DFT results

Mg9Si10Sr10 (P-4); DFT-r2SCAN; bulk modulus: 44 GPa
rhodonite (manganese metasilicate), neutral oxygen vacancy (V_O); r²SCAN+U; change of the net moment by a vacancy: 0.00 μB
N5Ti4V (I4/m), hydrogen interstitial defect (H_i); DFT-r2SCAN; binding energy of one added H atom: -2.25 eV; volume that one added H atom takes up: 4.3 Å³; change of the cell's net moment with one H atom added: 0.07 μB
As3CdISi2 (Ama2); r²SCAN+rVV10; energy of formation: -0.07 eV/atom
Sc2SeSCl2 (P2/c); r²SCAN+D4; density: 3.13 g/cm³; energy above competing phases: 9 meV/atom
Br2F2Pt (Pmna); DFT-HSE06; calculated band gap: 1.65 eV
Ga15MnO48Y16 (Pm); r²SCANh (remark: the magnetic order is undecided); largest atomic moment: 3.24 μB; magnetisation: 0.05 T
As24BeMg11Si12 (P1), (1-11) slab; DFT-r2SCAN; surface energy: 0.86 J/m2
K2NiO6Te (P-3m1); r²SCAN+U; net moment: 0.00 μB/atom
AlFeO8P2 (C2); r²SCAN+U; calculated band gap: 3.39 eV
inverse trirutile Cr2WO6 (P42/mnm), (100) surface; DFT-r2SCAN; surface energy: 1.50 J/m2
cadmium pyrovanadate (I4_1md), (100) slab; r²SCAN+U; ionization energy: 6.55 eV
CaZnHf2O6 (R-3), (0001) surface; the study of adsorption in HSE06 (starting from r²SCAN's structures); adsorption energy of F by HSE06: 2.58 eV
Ba3NPt (Cmcm), (130) slab; DFT-r2SCAN (remark: perhaps lowered by a distortion); surface energy: 0.28 J/m2
Bi2LuNa3Te6 (C2/m), hydrogen interstitial defect (H_i); r²SCAN+rVV10; binding energy of one added H atom: -1.60 eV; volume that one added H atom takes up: 11.9 Å³; change of the cell's net moment with one H atom added: 1 μB
Ge3Ni3O12V2 (I2_12_12_1); r²SCAN+U; density: 5.47 g/cm³; energy above competing phases: 22 meV/atom
Al2LuO6Y (Pmc2_1), copper interstitial defect (Cu_i); r²SCAN, against HSE06's band edges; defect's donor level, below the conduction-band bottom: 1.74 eV; defect's acceptor level, above the valence-band top: 6.16 eV; defect's deepest level, from the nearer band edge: 2.01 eV
CsO8Pa3 (Cmcm); r²SCAN+rVV10; energy of formation: -3.46 eV/atom
Hf3O10Se2Zr3 (P2_1/c), (001) slab; r²SCAN+rVV10; surface energy: 1.78 J/m2
B6BaCo6Fe6 (R-3m); DFT-r2SCAN; net moment: 0.99 μB/atom
chalcopyrite magnesium silicon arsenide; DFT-HSE06; net moment: 0.00 μB/atom
Bi2Cs2O12RbTa3 (Cm); r²SCAN+rVV10; calculated least direct gap: 4.00 eV
MoN3ReV (R-3m); DFT-r2SCAN; volume: 9.7 Å³/atom
Fe5Ga3 (Cmmm); DFT-r2SCAN; elongation of the equilibrium shape: 1.06; flatness of the equilibrium shape: 1.02; share of the equilibrium shape on its main form of face: 61 %; mean surface energy of the equilibrium shape: 1.59 J/m²; formation energy of a 5 nm particle: 0.070 eV per atom; sphericity of the equilibrium shape: 0.93
CTa3 (R-3m), (0001) slab; DFT-r2SCAN; surface energy: 2.97 J/m2
FGaH2O2 (C2), (201) slab, against: InP; r²SCAN+rVV10 (remark: a learned potential puts a cut that couldn't be used 0.16 J/m² lower); semilocal ionisation energy: 8.45 eV; semilocal electron affinity: 3.86 eV
Fe2GaMn (P4/mmm); DFT-r2SCAN; mean surface energy of the equilibrium shape: 1.93 J/m²; share of the equilibrium shape on its main form of face: 47 %; flatness of the equilibrium shape: 1; elongation of the equilibrium shape: 1.03; sphericity of the equilibrium shape: 0.96; formation energy of a 5 nm particle: 0.080 eV per atom
As5CaGe2Ni9Rh3 (Pm), helium interstitial defect (He_i); DFT-r2SCAN; change of the cell's net moment with one He atom added: 0.00 μB
Rb3AlO3 (C2/m); DFT-r2SCAN; energy of formation: -2.11 eV/atom
Pd2Sc (I4/mmm), (110) slab; DFT-r2SCAN; work function: 3.98 eV
LaMoNO5Sr2 (Cmc2_1); DFT-r2SCAN; volume: 17.1 Å³/atom
Al12W (Im-3), (110) slab, slab: large; DFT-r2SCAN; adsorption energy of F by r2SCAN: -2.02 eV